{"compound": "Zr4In2AlGa", "space_group": "Cmmm", "system": "under biaxial strain of -1% in the (001) plane", "method": "GGA-PBEsol", "remark": "doubtful: the average over energy may be far from the value at the Fermi level itself, and can even change the other way", "density of electronic states g(E) within roughly 0.4 eV on either side of the Fermi level [states/eV per atom]": 0.666}
{"compound": "TiWS3Se", "space_group": "P3m1", "method": "r2SCAN+D3(BJ)", "density of electronic states g(E) within roughly 0.4 eV on either side of the Fermi level [states/eV per atom]": 0.257, "Hill shear modulus [GPa]": 31.42, "isotropic Young's modulus in the Voigt–Reuss–Hill (VRH) scheme [GPa]": 78.84, "elastic tensor component C11 [GPa]": 195.5, "elastic tensor component C12 [GPa]": 55.68, "elastic tensor component C13 [GPa]": 9.75}
{"compound": "TiReS4", "space_group": "P-3m1", "system": "at a pressure of 1 GPa", "method": "LDA", "density of electronic states g(E) within roughly 0.4 eV on either side of the Fermi level [states/eV per atom]": 0.631, "largest single-site spin moment (m_max) [μB]": 0.000}
{"compound": "Ge4Si5C3", "space_group": "Cm", "system": "at a pressure of 4 GPa", "method": "GGA-PBEsol", "remark": "doubtful: this method may have relaxed the cell to another structure than the given one", "density of electronic states g(E) within roughly 0.4 eV on either side of the Fermi level [states/eV per atom]": 0.276}
{"compound": "CaNi2Pd2In6", "space_group": "Amm2", "method": "HSE06", "density of electronic states g(E) within roughly 0.4 eV on either side of the Fermi level [states/eV per atom]": 0.336}
{"compound": "ZrNb3Se8", "space_group": "R-3m", "method": "vdW-DF-C09", "density of electronic states g(E) within roughly 0.4 eV on either side of the Fermi level [states/eV per atom]": 0.544}
{"compound": "ZrV3Co4Ge4", "space_group": "Pm", "method": "r²SCAN", "density of electronic states g(E) within roughly 0.4 eV on either side of the Fermi level [states/eV per atom]": 0.773}
{"compound": "Bi", "space_group": "Pnma", "method": "optB88-vdW", "density of electronic states g(E) within roughly 0.4 eV on either side of the Fermi level [states/eV per atom]": 0.478}
{"compound": "Hf4CO", "space_group": "I4_1md", "method": "LDA", "density of electronic states g(E) within roughly 0.4 eV on either side of the Fermi level [states/eV per atom]": 0.438}
{"compound": "Sr9Cd4Bi9", "space_group": "Pbam", "system": "+2% biaxial strain in the (010) plane, other dimensions held", "method": "optB88-vdW", "density of electronic states g(E) within roughly 0.4 eV on either side of the Fermi level [states/eV per atom]": 0.319, "strain energy [meV per atom]": 6.393, "average in-plane normal stress (+ tensile, − compressive) [GPa]": 1.331}
{"compound": "V2TiReS8", "space_group": "Pmm2", "method": "LDA", "density of electronic states g(E) within roughly 0.4 eV on either side of the Fermi level [states/eV per atom]": 0.339, "spin polarization ratio near the Fermi energy [%]": 12.71, "largest single-site spin moment (m_max) [μB]": 0.752}
{"compound": "CoZr4N5", "space_group": "I4/m", "system": "AFM stacking of FM (110) layers", "method": "GGA-PBEsol", "density of electronic states g(E) within roughly 0.4 eV on either side of the Fermi level [states/eV per atom]": 0.351, "largest single-site spin moment (m_max) [μB]": 2.016, "ΔE vs. the FM-initialized calculation [meV per Co atom]": 29.55}
{"compound": "Zr5Se6Te4", "space_group": "P-3m1", "system": "+0.5% biaxial strain in the (0001) plane", "method": "r²SCAN", "density of electronic states g(E) within roughly 0.4 eV on either side of the Fermi level [states/eV per atom]": 0.232}
{"compound": "V2Ta3Nb2C7", "space_group": "R3m", "system": "uniaxially strained by +2.4% along [0001], zero transverse strain", "method": "GGA-PBEsol", "density of electronic states g(E) within roughly 0.4 eV on either side of the Fermi level [states/eV per atom]": 0.414, "strain energy [meV per atom]": 9.980, "applied uniaxial stress (σ > 0 for tension) [GPa]": 12.65}
{"compound": "Cu5In2", "space_group": "Cccm", "system": "using the Ag5In2 cell parameters", "method": "r²SCAN", "remark": "doubtful: a control may not isolate what it is meant to, or may not be quite as described", "density of electronic states g(E) within roughly 0.4 eV on either side of the Fermi level [states/eV per atom]": 0.346}
{"compound": "copper aluminate spinel", "system": "+1% uniaxial strain parallel to [001]", "method": "PBEsol+D3(BJ)", "density of electronic states g(E) within roughly 0.4 eV on either side of the Fermi level [states/eV per atom]": 0.471, "spin polarization ratio near the Fermi energy [%]": -72.64, "largest single-site spin moment (m_max) [μB]": 0.624}
{"compound": "ordered Mo0.5W0.5Cr5", "space_group": "P-1", "method": "GGA-PBEsol", "density of electronic states g(E) within roughly 0.4 eV on either side of the Fermi level [states/eV per atom]": 0.779, "Hill shear modulus [GPa]": 122.9, "isotropic Young's modulus in the Voigt–Reuss–Hill (VRH) scheme [GPa]": 321.7, "ν (Hill average)": 0.309, "isotropic aggregate VP [km/s]": 6.928, "isotropic aggregate VS [km/s]": 3.642}
{"compound": "In2B4PSb5", "space_group": "P3m1", "system": "under biaxial strain of +0.75% in the (0001) plane", "method": "r2SCAN+rVV10", "density of electronic states g(E) within roughly 0.4 eV on either side of the Fermi level [states/eV per atom]": 0.312, "average in-plane normal stress (+ tensile, − compressive) [GPa]": 1.309}
{"compound": "TiW3Co8", "space_group": "P3m1", "method": "r²SCAN", "density of electronic states g(E) within roughly 0.4 eV on either side of the Fermi level [states/eV per atom]": 1.116, "spin polarization ratio near the Fermi energy [%]": -24.90, "largest single-site spin moment (m_max) [μB]": 1.593}
{"compound": "In5HfN6", "space_group": "C2/m", "method": "r²SCAN", "density of electronic states g(E) within roughly 0.4 eV on either side of the Fermi level [states/eV per atom]": 0.184}
{"compound": "HfZr2Ni4Ge2Si2", "space_group": "Immm", "method": "LDA", "density of electronic states g(E) within roughly 0.4 eV on either side of the Fermi level [states/eV per atom]": 0.410}
{"compound": "RuIrNi3Al5", "space_group": "P1", "method": "r²SCAN", "density of electronic states g(E) within roughly 0.4 eV on either side of the Fermi level [states/eV per atom]": 0.508}
{"compound": "C10H6Br2AgI4N2", "space_group": "P-1", "system": "using the C10H6Br2CuI4N2 cell parameters", "method": "optB88-vdW", "remark": "doubtful: a missing or small moment may come from starting with too little spin, or none", "density of electronic states g(E) within roughly 0.4 eV on either side of the Fermi level [states/eV per atom]": 0.115}
{"compound": "NbPt4Se10", "space_group": "C2/m", "method": "rev-vdW-DF2", "density of electronic states g(E) within roughly 0.4 eV on either side of the Fermi level [states/eV per atom]": 0.426}
{"compound": "Ta4Ru2NiAl9", "space_group": "P4mm", "system": "(001) biaxial strain, ε∥ = -4.5%, ε⊥ = 0", "method": "GGA-PBEsol", "density of electronic states g(E) within roughly 0.4 eV on either side of the Fermi level [states/eV per atom]": 0.609, "strain energy [meV per atom]": 78.88, "average in-plane normal stress (+ tensile, − compressive) [GPa]": -21.06}
{"compound": "GePb2", "space_group": "P-3m1", "method": "r²SCAN", "density of electronic states g(E) within roughly 0.4 eV on either side of the Fermi level [states/eV per atom]": 0.513}
{"compound": "Sc6TeSe4", "space_group": "C2/m", "system": "using the Sc6TeS4 cell parameters", "method": "GGA-PBEsol", "density of electronic states g(E) within roughly 0.4 eV on either side of the Fermi level [states/eV per atom]": 0.586}
{"compound": "Ni2Au3CuSn6", "space_group": "P-31m", "method": "GGA-PBEsol", "remark": "doubtful: the average over energy may be far from the value at the Fermi level itself, and can even change the other way", "density of electronic states g(E) within roughly 0.4 eV on either side of the Fermi level [states/eV per atom]": 0.396}
{"compound": "Ag4In3Sn3", "space_group": "P2/c", "system": "using the Ni4In3Sn3 cell parameters", "method": "r²SCAN", "density of electronic states g(E) within roughly 0.4 eV on either side of the Fermi level [states/eV per atom]": 0.280}
{"compound": "Ga2AlN2Sb", "space_group": "P6_3mc", "method": "HSE06+D3(BJ)", "remark": "doubtful", "density of electronic states g(E) within roughly 0.4 eV on either side of the Fermi level [states/eV per atom]": 0.139}
{"compound": "Pt4ZrSTe9", "space_group": "Cm", "method": "OFR2", "density of electronic states g(E) within roughly 0.4 eV on either side of the Fermi level [states/eV per atom]": 0.274}
{"compound": "ScCoBC", "space_group": "Pm", "system": "Pm atomic arrangement with 100% mixed pairs", "method": "GGA-PBEsol", "density of electronic states g(E) within roughly 0.4 eV on either side of the Fermi level [states/eV per atom]": 0.633, "total-energy difference E − E(ordered Pmm2) [meV per atom]": -39.50}